Compound & Symmetry & Case & Theory & Remark & min. optical phonon freq. at Γ (imag. as negative) [1/cm] \\
\hline
HgMn3S2Te2 & R3m & - & r2SCAN & not the ground state & 20.31 \\
Ni6In5Sn & R32 & - & PBEsol & - & 65.36 \\
ZrPt2SSe5 & P3m1 & +2.25% uniaxial strain along [0001], other dimensions held & rVV10 & - & 21.74 \\
Hf2Mo3Pt & R-3m & on the lattice of Hf2Ta3Pt & HSE06 & - & 53.27 \\
MgAg2SiSe4 & I-42m & +3% uniaxial strain along [001] & r2SCAN & - & 39.66 \\
BaAuGe3 & I4mm & - & HSE12 & - & 80.41 \\
V4Rh & C2/m & - & PBEsol & - & 146.8 \\
PdNiF6 & R-3 & +1.5% shear strain between [0001] and [11-20] & PBEsol & - & 151.1 \\